Simulation summary

Formula & Space group & Case & experiment & Method & Remark & Result \\
\hline
BiTe & P-3m1 & - & - & r2SCAN+D4 & - & K$_{0}$ 29 GPa \\
Li$_{2}$Cu$_{2}$Mg$_{2}$PH$_{4}$Cl$_{9}$ & P1, triclinic & - & - & HSE06 & - & calculated E$_{g}$^dir 4.30 eV \\
Li3NiFeSc3O8 & C2 & - & - & r2SCAN+U & - & highest magnetic moment on any atom 3.43 Bohr magnetons; magnetisation μ$_{0M}$ 0.00 T; energy gain of the FM state over the most stable alternative spin configuration -33 meV per magnetic atom \\
Rb2SrPbF6 & P21/c & - & - & r2SCAN+U & - & net magnetic moment μ 0.0 μB per atom \\
Bi$_{8}$Al$_{2}$CrSi$_{9}$O$_{36}$ & Pm, monoclinic & gap: G0W0 & - & the Bethe-Salpeter equation (on r2SCAN's bands) & - & BSE binding energy of the lowest singlet exciton 0.976 eV; exciton singlet–triplet splitting 416.3 meV \\
AlSiTe & R-3m & - & - & r2SCAN & - & K$_{0}$ 25 GPa \\
Li13Zn11N12 & P1 & - & - & PBEsol & - & net magnetic moment μ 0.0 μB per atom \\
VW2B4 & Immm & interstitial H & - & r2SCAN & - & ΔM$_{tot}$ of the cell on adding one H atom 0.00 Bohr magnetons \\
ZnCl$_{2}$ & P$\bar{3}$m1, trigonal & - & ZnCl2 (tetragonal): formation enthalpy = -415.1 kJ/mol (298 K) & r2SCAN+rVV10 & - & enthalpy of formation -1.4 eV/atom \\
Na$_{3}$Sn$_{2}$GeP$_{3}$ & P31m, trigonal & - & - & r2SCAN+rVV10 & - & net magnetic moment μ 0.0 μB per atom \\
LaNiGe$_{3}$(101) surface & I4mm, tetragonal & without spin polarization & - & r2SCAN & - & surface energy per unit area 1.1 J m-2 \\
SrPt$_{2}$O$_{5}$(100) surface & P4$_{2}$/mnm, tetragonal & on: cation & - & r2SCAN & - & NH$_{3}$ adsorption energy (ΔE$_{ads}$) at a cationic metal or metalloid center -2.10 eV \\
NaLiMgSiTe4 & Pc & - & - & an optimally tuned hybrid (PBE-based) & - & tuned amount of Fock exchange in the short range 38.9 %; quadratic spread of the Wannier function used to tune the functional 2.96 Å² \\
cubic ZrO2 & Fm-3m & - & band gap = 5.8 eV (cubic fluorite, indirect) & HSE06 & - & calculated energy band gap 5.0 eV \\
LaCuO2 & P63/mmc & interstitial O & - & r2SCAN & - & binding energy (BE) of one additional O atom 1.13 eV; V(host + one O atom) − V(host) 1.9 Å³; ΔM$_{tot}$ of the cell on adding one O atom 2 Bohr magnetons; absolute value of the volume change upon addition of a single oxygen atom 1.9 Å³ \\
Li$_{4}$Cd$_{2}$As$_{2}$S & P$\bar{3}$m1, trigonal & - & - & r2SCAN+rVV10 & - & net magnetic moment μ 0.0 μB per atom \\
SrCaNi$_{2}$B$_{2}$N$_{2}$ & Pmma, orthorhombic & - & - & r2SCAN+rVV10 & - & atomic volume 12 A^3/atom \\
GeSi2 & P-6m2 & - & - & PET-MAD, in a cluster expansion on structures that the potential relaxed and DFT didn't & - & anti-site defect concentration at T = 1000 K (MLIP-trained CE) 66.7 %; energy of ordering from the cluster expansion of a machine-learned force field -5 meV atom⁻¹ \\
Sc$_{2}$Si & I4/mcm, tetragonal & - & - & r2SCAN & the magnetic order is undecided & net magnetic moment μ 0.6 μB per atom \\
Cs8TaNbAs2S6 & P1 & - & - & HSE06+D3 & - & calculated E$_{g}$^dir 2.65 eV; calculated fundamental gap including spin–orbit effects 2.52 eV; formation energy with respect to competing phases 61 meV atom⁻¹ \\
Mg4Ga6Se13 & I-43m & (310) surface & - & r2SCAN+rVV10 & may be polar & surface energy per unit area 0.5 J m-2 \\
HfTaSe4 & P2/m & element: Se & - & r2SCAN, with a core hole & - & site-averaged selenium 3d5/2 XPS binding energy calculated with a core hole 53.68 eV; range of Se 3d5/2 core-level binding energies across sites 0.47 eV \\
Mg$_{25}$Al$_{2}$O$_{28}$ & C2/m, monoclinic & - & - & HSEsol & - & atomic volume 9 A^3/atom \\
Rb$_{2}$CrO$_{4}$(001) surface & Pnma, orthorhombic & without spin polarization & - & r2SCAN+U & - & surface energy per unit area 0.2 J m-2 \\